{"formula": "InBiV2O8", "sg": "P2/c", "case": "2:2 superlattice", "xc": "MS0", "mh* (harmonic average over directions) [m_e]": 0.983, "median optical transition energy E_med [eV]": 5.979}
{"formula": "zinc blende GeC", "sg": "F-43m", "xc": "GFN1-xTB (tight binding)", "mh* (harmonic average over directions) [m_e]": 0.433}
{"formula": "BaSnN2", "sg": "I-42d", "xc": "HSE", "mh* (harmonic average over directions) [m_e]": 1.290}
{"formula": "ordered InBr0.5Cl0.5", "sg": "Pmmm", "case": "3:3 superlattice", "xc": "LDA", "remark": "doubtful", "mh* (harmonic average over directions) [m_e]": 0.238}
{"formula": "NbIrSi", "sg": "F-43m", "xc": "MS2", "remark": "doubtful", "mh* (harmonic average over directions) [m_e]": 0.408}
{"formula": "Cs3RbSn4Sb4", "sg": "Cm", "xc": "GGA-PBEsol", "mh* (harmonic average over directions) [m_e]": 0.206}
{"formula": "TlAgS", "sg": "P4/nmm", "xc": "r²SCAN", "mh* (harmonic average over directions) [m_e]": 0.681, "median optical transition energy E_med [eV]": 3.580}
{"formula": "SnPbSb2O4ICl", "sg": "Cm", "case": "2:2 superlattice", "xc": "GGA-PBEsol", "mh* (harmonic average over directions) [m_e]": 1.358, "isotropic shear modulus μ (Hill approximation) [GPa]": 23.03, "aggregate Young's modulus Y (VRH) [GPa]": 58.33, "Poisson's ratio (Hill)": 0.267, "polycrystalline longitudinal sound velocity [km s⁻¹]": 3.291, "transverse sound velocity vt of the polycrystalline aggregate [km s⁻¹]": 1.857}